{"compound": "BaMn2SbAs", "space_group": "I4mm", "method": "M06-SX", "remark": "not the ground state", "calculated band gap [eV]": 0.0}
{"compound": "ordered Pd2Si0.75Ge0.25", "space_group": "No. 107", "method": "DFT-HSE06", "calculated band gap [eV]": 0.0}
{"compound": "HgSnSe2", "space_group": "No. 59", "method": "DFT-r2SCAN", "calculated band gap [eV]": 0.0}
{"compound": "Ca5SrO6", "space_group": "No. 12", "system": "(001)-plane biaxial strain: -1.5%", "method": "QSGW", "calculated band gap [eV]": 7.2}
{"compound": "In2Ga2P2SbAs", "space_group": "P2", "method": "DFT-PBEsol", "calculated band gap [eV]": 0.0}
{"compound": "brookite TiO2", "space_group": "Pbca", "method": "PBEsol+U", "calculated band gap [eV]": 2.7, "experiment": "band gap = 3.2 eV (brookite, approximate)"}
{"compound": "GeS2", "space_group": "Pna21", "system": "on the lattice of SiS2", "method": "DFT-r2SCAN", "calculated band gap [eV]": 2.7, "experiment": "unstrained GeS2 (phase not stated): band gap = 3.4 eV"}
{"compound": "BiLuO3", "space_group": "No. 148", "system": "pressure: 6 GPa", "method": "TPSS", "calculated band gap [eV]": 2.6}
{"compound": "Sr2Cs2AsSb", "space_group": "No. 99", "method": "PBEsol0", "calculated band gap [eV]": 2.3}
{"compound": "tungstenite (WS2)", "space_group": "No. 194", "system": "-1% strain applied along the [1-100] axis", "method": "r2SCAN+D3(BJ)", "calculated band gap [eV]": 1.1, "experiment": "unstrained WS2 (2H, P63/mmc): band gap = 1.4 eV (bulk, indirect)"}
{"compound": "LiZnAs", "space_group": "R-3m", "method": "LAK", "calculated band gap [eV]": 1.6, "experiment": "LiZnAs (F-43m): band gap = 1.5 eV (direct)"}
{"compound": "P2OS2", "space_group": "No. 36", "system": "at the lattice parameters of As2OS2", "method": "DFT-r2SCAN", "calculated band gap [eV]": 0.9}